Formula, Symmetry, System, Theory, Remark, Result
B-tantalum(V) oxide, -, substitutional Sn on the Ta site, r2SCAN with HSE06 band edges, this method missed its lab check on levels, zero-phonon line energy E_ZPL for capture of an electron by the defect with charge 0 3.81 eV; reorganization energy for electron capture by the q = 0 defect 1.49 eV; avg. phonon energy (e⁻ capture at q = 0) 51 meV; lower-bound Huang-Rhys factor for capture of an electron by the defect with charge 0 29.3; classical barrier for nonradiative electron capture in the 0 charge state 0.90 eV; emission FWHM at 300 K for electron capture in charge state 0 0.75 eV
diamond-cubic Ge, Fd-3m, "Ti on Ge's site, in its lowest form at each charge", r2SCAN meta-GGA, -, "relaxation volume in charge state -1 with the Fermi level at the valence band maximum 9.0 Å^3; V_rel (q = -1, E_F = CBM) 1.5 Å^3; lower bound over defect orientations of the formation energy change per unit tensile biaxial strain in the (001) plane, charge -1, Fermi level at VBM -66 meV/%; max. slope of formation energy vs. (001) biaxial tensile strain across orientational variants of the defect, q = -1, E_F = VBM -46 meV/%; strain derivative of the defect formation energy for uniaxial stress along [110] (tensile strain positive), charge state -1, E_F at the VBM, minimum over defect orientations -32 meV/%; maximum strain derivative of the defect formation energy over orientations, uniaxial tension along [110], charge state -1, Fermi level at the VBM -22 meV/%"
gaseous Ru(dmpd), -, "name: (2,4-dimethylpentadienyl)ruthenium", binary-encounter-Bethe (BEB) theory on Hartree-Fock orbitals with an ωB97M-V threshold, not checked against measurements; Hartree-Fock's electronic state may differ from DFT's, total electron-impact ionization cross section at 50 eV 22.6 Å²; total electron-impact ionization cross section at 70 eV 23.7 Å²; total electron-impact ionization cross section at 100 eV 23.0 Å²; total electron-impact ionization cross section at 200 eV 18.2 Å²; total electron-impact ionization cross section at 500 eV 10.7 Å²; total electron-impact ionization cross section at 1000 eV 6.50 Å²
Rh(CH2CHCH2)(CO)* → Rh(CO)* + CH2CHCH2* on Rh(111), -, -, rev-vdW-DF2, this method missed its lab check; DFT didn't follow the whole path, reaction barrier measured from the adsorbed reactant 0.22 eV
clean CoSi2(111) surface with Si–Co–Si trilayer termination, -, "surface Co atom (bonded to 6 Si, and to Cl and Ta of the adsorbate; 0.5 Å below the adsorbate-free surface's top heavy atom) beside reacted TaCl5 (split into Cl3Ta (on Co and Si), Cl (on Si) and Cl (on Co and Si)), coverage = 0.91/nm2", PBEsol ΔSCF on r2SCAN+rVV10 geometries, "its lab check passed, but had no case like this; other products may be lower", Co 2p3/2 CLS relative to the substrate component -0.26 eV
clean ruthenium (0001) surface, -, "reaction Ru(tmm)(CO)3 → Ru(tmm)(CO)2* + CO* (Ru(tmm)(CO)3 = tricarbonyl(trimethylenemethane)ruthenium) at a full inhibitor layer of 3-hexyne (bound by hexyne → C6H9* + ½ H2; 3.2 per nm²), 1.57 nm² periodic slab, gas held at 10 Pa", transition-state theory on r2SCAN+rVV10, not checked against measurements; with estimated vibrations, "log₁₀ of the net reaction rate per surface site (s⁻¹) at 150 °C, side reactions ignored -19.5; log₁₀ of the net reaction rate per surface site (s⁻¹) at 250 °C, side reactions ignored -16.0; log₁₀ of the net reaction rate per surface site (s⁻¹) at 350 °C, side reactions ignored -13.6"
bare W(110), -, "ordered monolayer of the phosphonic acid C10H6F17O3P (R-PO(OH)2 → RPO3* + H2, R = 1H,1H,2H,2H-perfluorodecyl), 3.54 molecules per nm², 1 per cell", optB88-vdW on rev-vdW-DF2 geometries, not checked against measurements, "average reaction energy per adsorbate (uncoated surface and gas as reference, negative = favourable) -4.57 eV"
gaseous FeBr2(CO)2⁺, -, "sextet, cation of: dibromodicarbonyliron", ωB97X-D3(BJ), a ground state's spin is unsure, centre-to-ligand Fe–Br distance 2.220 Å; centre-to-ligand Fe–C distance 2.217 Å; bromine–iron–bromine angle 123 °; narrowest Br–Fe–C angle 106 °; widest Br–Fe–C angle 107 °; carbon–iron–carbon angle 107 °